DFT results

Compound	Space group	Functional	Remark	Highest phonon wavenumber at q = 0 (without LO–TO splitting) [cm-1]
ScInAl2N4	R-3m	PET-OMat-S+D3(BJ) (machine-learned potential)	without LO-TO splitting	716